First-principles data

formula; symmetry; method; remark; result
cubic Zr3AlO; #221; r2SCAN; -; calculated bandgap energy 0.00 eV
Y2Sc2Tl2O; I4/mmm; HSE06; "without scattering by electrons; metallic, and in good metals electrons carry most of the heat; the lattice part leaves out scattering by electrons, so may be too high"; "lattice thermal conductivity κ_a at 300 K (Boltzmann transport, HSE06 hybrid functional) 9.01 W/(m·K); κ_ph,b (300 K, HSE06 BTE) 9.01 W/(m·K); lattice thermal conductivity along the c axis at 300 K (BTE, HSE06) 2.56 W/(m·K); isotopically pure mean κ_L at 300 K (HSE06, BTE) 6.87 W/(m·K); highest principal lattice thermal conductivity at 300 K from the Peierls–Boltzmann equation with the HSE06 hybrid functional 9.01 W/(m·K)"
trigonal CaMg2Bi2; #164; r2SCAN; -; "modulus of rigidity 26 GPa; Young's modulus E 64 GPa"
orthorhombic Mn2Co3Si; #65; r2SCAN; -; "theoretical density 7.81 g/cc; E_hull (compound itself excluded from the hull) 58 meV per atom; cohesion energy 4.55 eV/atom; density of states at the Fermi level 0.41 per eV per atom"